Simulation summary

PET-MAD-S 1.6 (machine-learned potential) run on NbMo3As4 (Pm), +0.5% biaxial strain in the (001) plane finished: strain energy per atom = 0.468 meV per atom, mean in-plane stress σ∥ (positive = tensile) = 0.893 GPa
MACE-MPA-0 (machine-learned potential) run on TaV3C4 (P-6m2) finished: elastic stiffness constant C44 = 97.19 GPa
rigid-ion Morse (force field) run on ordered Zn2Sn0.5Si0.5O4 (I-4), -1% biaxial strain in the (110) plane (remark: without LO-TO splitting) finished: maximum zone-center phonon frequency (no LO-TO splitting) = 854 1/cm
r2SCAN meta-GGA run on Au4InGe (P-6m2) (remark: doubtful: it includes the strain energy of another functional's geometry) finished: E_f = 0.05 eV/atom
LAK run on Ti3Pt3GeSi2 (P-6), +3.38% shear strain between [1-100] and [0001] finished: computed VBM–CBM gap = 0.00 eV
MACE-MPA-0 (machine-learned potential) run on Hf5TiN6 (C2/m) finished: Hill-averaged shear modulus GH = 133.8 GPa, Hill-averaged Young's modulus = 345.7 GPa, VRH Poisson's ratio = 0.292, longitudinal sound speed in the polycrystalline material = 6.045 km s⁻¹, aggregate shear-wave velocity VS = 3.276 km s⁻¹, Debye temperature from elastic wave velocities = 484.0 K
DFT (PBE) run on Pb2TiSnO6 (P4/mmm), P4/mmm order with 33% unlike pairs finished: volume per atom = 13.3 Å3/atom
revPBE run on ReSSe, sheet finished: electronic DOS in a window of about ±0.2 eV centered on the Fermi energy = 1.027 states/eV per atom, mean 2D Young's modulus = 32.25 N/m